Simulation summary

compound & symmetry & system & method & remark & Si 2p ΔBE (initial state, defective minus perfect crystal, 11-atom average at 3.0 Å from the defect center) [eV] \\
\hline
4H-SiC & P63mc & Be on Si's site, 4H polytype, charge -2, on the Si site with 4 C at 1.89 to 1.90 Å & r2SCAN & such values missed their lab check; the frozen core may make Si's shifts 10 to 20% too large & -0.96 \\